Computed values

| Crystal | Case | Theory | Remark | ΔE vs. wurtzite (B4) [meV per formula unit] |
|---|---|---|---|---|
| layered hexagonal (held flat) AlN with Zr on 12.5% of the cation sites and compensating vacancies on 4.17% of the cation sites | stress-free, one quasi-random Al40Zr6N48 cell | r2SCAN | not checked against measurements | 156.5 |
| zinc-blende-type AlN alloyed with Si, with cation-site fractions of 6.25% Si and 2.08% compensating vacancies | stress-free, one quasi-random Al44Si3N48 cell | r2SCAN | not checked against measurements | 51.8 |